Computed values

Formula, Symmetry, Method, Bulk modulus [GPa]
LiHfOs2H6, Fm-3m, r²SCAN, 167
FrSbPo2, R-3m, r2SCAN+rVV10, 26
EuSn, Cmcm, r²SCAN, 40
Na2CuAs, Cmcm, r²SCAN, 34